DFT results

crystal; case; functional; remark; O K-edge XANES peak height (absolute cross section, peak 1 of 2) [Mb]; O K-edge XAS peak cross-section (peak 2 of 2) [Mb]
amorphous InGaZnO4 generated with a cooling rate of 3 K/ps; "O atom (of a hydroxyl; neighbours Ga at 1.90 Å (which has 4 O), Ga at 2.03 Å (5 O); H at 0.978 Å; 0.98 Å from the defect) at interstitial H (charge +1; as a hydroxyl; nearest metals Ga at 2.3 Å, Ga at 2.4 Å, In at 2.6 Å, Ga at 3.0 Å and Ga at 3.0 Å), 1 eV broadening, energy scale calibrated to ZnO's measured peak"; LAK with a full core hole on r2SCAN geometries; "not checked against measurements; a learned potential made the glass"; 0.85; 1.28